Task: estimate the r2SCAN+D3(BJ) result for a (11-20)-oriented surface of RuFrF6 (space group R-3m, rhombohedral) (thickness t = 4.1 Å).
Answer: conduction band minimum below the vacuum level 5.92 eV